DFT results

Q: What does r2SCAN+rVV10//rev-vdW-DF2 give for scission of surface-bound IrCl(CO)3 into surface-bound IrCl(CO)2 and CO on Ir(111) predosed with Si to 7.8 atoms/nm² (A = 1.03 nm²) (remark: the same calculation in rev-vdW-DF2 missed its lab check on clean surfaces' barriers; the barrier may be far too high, as the path may not begin at the reactant's lowest pose; only an estimate, as no saddle converged)?
A: The transition-state energy referenced to the vapour-phase reactant is -2.61 eV and the transition-state destabilization relative to the clean surface, both energies referenced to the gas (positive = less stable) is 1.32 eV.

Task: estimate the HSE06 ΔSCF on r2SCAN+rVV10 geometries result for a Hf atom (bonded to 4 N, and to O of the surface) of intact adsorbed Hf(NMe2)4 on pristine (0001) facet of hexagonal-phase La2O3 (coverage 0.83 × 10¹⁴ cm⁻²) (remark: its lab check passed, but had no case like this; its calibration, in a metal, may not carry over; a little less sure, as it converged slowly; less sure for a transition metal in a compound).
Answer: Hf 4f7/2 binding energy (referenced to the vacuum level of the adsorbate-free surface, calibrated to one measured line) 19.95 eV

Task: estimate the r2SCAN on r2SCAN+rVV10 geometries result for the reaction Ge-S + H2 → Ge-H + H-S of one molecule with one Ge-S bond in GeS2 with an amorphous structure (at a typical Ge–S–Ge linkage of 83°, breaking bond 2.26 Å, target Ge bonded to 4 S, leaving S to 2 Ge) (remark: barely checked against measurements; a learned potential made the glass; probably about 0.2 eV too low, to judge by coupled cluster on molecules).
Answer: saddle-point energy (isolated molecule + pristine glass taken as zero) 2.13 eV and ΔE‡ relative to the molecule's lowest minimum beside the bond 2.09 eV

Task: estimate the TASK on r2SCAN geometries result for BP (F-43m) with 3.12% of the B atoms replaced by C (1.3×10²¹ cm⁻³) (neutral dopants in a periodic supercell, undoped r2SCAN lattice parameters, without SOC) (remark: not checked against measurements).
Answer: change in energy on doping of the lowest level arising from the conduction band edge splitting -0.185 eV, spectral weight carried by the lowest level arising from the conduction-band-edge splitting 75 %, ΔE of the second-lowest split CBM level (doped minus undoped) 0.035 eV and unfolded spectral weight of the second-lowest component of the split conduction band minimum 18 %

Task: estimate the HSE06 on r2SCAN geometries result for an O atom (of a hydroxyl; neighbours Zn at 2.02 Å (which has 5 O), In at 2.17 Å (5 O), In at 2.54 Å (6 O); H at 1.007 Å; 1.01 Å from the defect) at interstitial H (charge -1; as a hydroxyl; nearest metals Zn at 2.3 Å, In at 2.6 Å, Ga at 2.8 Å, In at 2.9 Å and Zn at 3.0 Å) in amorphous InGaZnO_x (In/Ga/Zn molar ratio 5/1/3) (remark: such values missed their lab check; a learned potential made the glass; it may ionize in a larger cell; metals trap two of the electrons, and in HSE06 such forms are almost never as stable as charge +1).
Answer: C_Q (e²qQ/h) of ¹⁷O -3.79 MHz and asymmetry ηQ of the quadrupole coupling tensor 0.46

Task: estimate the HISS + transition-state theory with r2SCAN prefactors result for H interstitial in 1:3:2 (In:Ga:Zn) amorphous In-Ga-Zn oxide (N = 168 atoms, sample 3) (remark: a learned potential made the glass; the activation energy is too high, to judge by measurements).
Answer: log10 of the effective defect diffusivity in cm²/s at 100 °C, Fermi level at the conduction band minimum, including trapping at charge -1 -24.1

Task: estimate the rev-vdW-DF2 result for the band of the antisymmetric Ge-H stretch of GeH3 bonded to Ge (2 modes per cell) at the reacting site after the step Ge2H6(g) → Ge2H5* + H* (at the two atoms of one dimer (bare Ge and bare Ge)) on Si(001)-2×1 with all other surface sites capped by H (simulation cell of 2.4 nm²) (remark: the product may have lower forms).
Answer: harmonic freq. (intensity-weighted avg.) 2072 cm⁻¹

Task: estimate the DD-PBE0 on HSE06 geometries result for a pair made of hafnium-site silicon and hafnium-site tin (Si_{Hf}–Sn_{Hf}) in monoclinic hafnium dioxide (P2_1/c) (charge -1, spin 1/2, about C1 symmetry, nucleus: O with 3 Hf at 2.16 to 2.21 Å, 1 Sn at 2.28 Å and 1 O at 2.48 Å, 2.28 Å from the atom with the most spin) (remark: this charge is never the stable one).
Answer: isotropic ¹⁷O hyperfine constant A_iso -119 MHz, axial component of the ¹⁷O hyperfine tensor, (A∥ − A_iso)/2 -17.4 MHz, nuclear quadrupole coupling constant of ¹⁷O -1.31 MHz and Voronoi spin population of the atom 0.123 electrons

Q: What does ωB97M-V//ωB97X-D3(BJ) give for the gas-phase oxidative addition MoHCp(CO)2 + CH3CH2I → MoH(C2H5)CpI(CO)2 (remark: this method missed its lab check on activation energies; backside and radical paths weren't searched)?
A: The 298 K activation enthalpy for the singlet channel measured from the separated-reactant asymptote is 34.8 kJ/mol.

Q: What does r2SCAN+rVV10 give for a cluster of 5 niobium atoms on adsorbate-free CoSi2(111) whose surface is a Si-Co-Si trilayer (most stable configuration found, no reaction with the surface) (remark: this method missed its lab check; a larger cell may hold a lower, longer shape; rests on an intact structure that is metastable against reacting with the surface; the flat form isn't level)?
A: The Eb/n relative to isolated adatoms (positive = attractive) is -1.11 eV, the binding energy of one atom to the rest of the adsorbed cluster, relative to an isolated adatom (positive if bound) is -1.39 eV, the per-atom energy with the bulk metal as zero is 0.33 eV, the mean adsorption energy per atom relative to free atoms (positive = exothermic) is 6.43 eV and the energy required to break up into separate 3- and 2-atom clusters on the surface is -0.47 eV.

Task: estimate the r2SCAN+rVV10 on r2SCAN geometries result for the recoil ejection of H from the surface of initially bare β-Si3N4(10-10), then modified (added HF: 0.8 per nm²) (H bonded to 1 surface N atom and 1.33 Å lower than the highest atom, initial velocity along the outward normal, 1.32 nm² supercell, T = 0 K) (remark: not checked against measurements).
Answer: vertical dissociation energy for removing a neutral hydrogen atom at fixed geometry 4.26 eV

Task: estimate the PBEsol on HSE06 geometries result for Ag on Al's site in wurtzite AlN (P63mc) (charge +1, spin 3/2, about C3v symmetry, nucleus: Al with 4 N at 1.87 to 1.89 Å, 3.17 Å from the atom with the most spin, mean of 6 alike) (remark: the isotropic part lacks core polarization).
Answer: a_iso(²⁷Al) -3.44 MHz and ²⁷Al dipolar hyperfine coupling b (A∥ = a_iso + 2b) 0.53 MHz

Q: What does transition-state theory on r2SCAN+rVV10 give for the reaction Si-O + H2S → Si-SH + H-O of one molecule with one Si-O bond in amorphous organosilicate dielectric (SiCOH) averaging 0.33 methyl groups per silicon atom (simulated as Si30C10O55H30) (at a typical Si–O–Si linkage of 145°, breaking bond 1.6 Å, target Si bonded to 4 O, leaving O to 2 Si) (remark: not checked against measurements; the glass is a bond-switching model; no tunnelling or back reaction)?
A: The log₁₀(k0/s⁻¹) at 900 °C, with the zero-point term absorbed into the prefactor k0 is 11.0.

Q: What does r2SCAN+rVV10 give for Hf0.5Zr0.5O2 (polar orthorhombic Pca2₁) doped with Sr on 6.25% of the cation sublattice and charge-balanced by vacancies on 3.12% of O sites (biaxially strained (-2%) (001) film, single Hf15Zr15Sr2O62 SQS, coherent polarization reversal, O-crossing path through Pbcm (cation planes traversed))?
A: The volume per cation site (TS) is 32.98 Å³ and the theoretical band gap (at the transition state) is 3.78 eV.

Q: What does ωB97M-V/SMD//B3LYP-D4 with no outer waters give for the aqueous conversion of [Ni(NH2OH)(OH)(H2O)4]⁺ (octahedral, triplet, ligand bound by 1 amine N, protonated at O on N) to [Ni(NH2OH)(OH)(H2O)4]⁺ (octahedral, triplet, ligand bound by 1 O on N, protonated at amine N) (ligand, in any protonation state: hydroxylamine) (remark: not checked against measurements)?
A: The standard Gibbs energy difference (products − reactants) at 25 °C is 22.2 kJ/mol.

Task: estimate the r2SCAN on r2SCAN+rVV10 geometries result for a Cl atom (bonded to 2 Y of the surface) of reacted SiMe3Cl (split into C3H9Si (on O) and Cl (on Y)) on fluorinated bixbyite Y2O3(111) at a bridging F coverage of 3.1 nm⁻² (coverage 0.52 × 10¹⁴ cm⁻²) (remark: other products may be lower).
Answer: Bader effective charge of chlorine in the ground state -0.80 e, QTAIM charge of Cl in the presence of the core hole, including the hole's charge 0.00 e and Bader electron gain ΔN of the adsorbate in response to core ionization (overestimates the transferred charge) 0.18